When monoclinic SnCoF<sub>4</sub> (#5) is calculated with r²SCAN+U, the Bader partial charge averaged over Co sites is 1.56 e, the Bader partial charge averaged over Sn sites is 1.60 e and the Bader partial charge averaged over F sites is -0.79 e.
We ran r2SCAN on BaPd4Si4 (I4/m) and found that its magnitude of C<sub>Q</sub>(Pd) is 120 MHz, its max. NQR freq. (Pd) is 35.6 MHz, its electric field gradient V<sub>zz</sub> at Si is -1.85 ×10²¹ V/m² and its Si-site field-gradient asymmetry parameter is 0.99.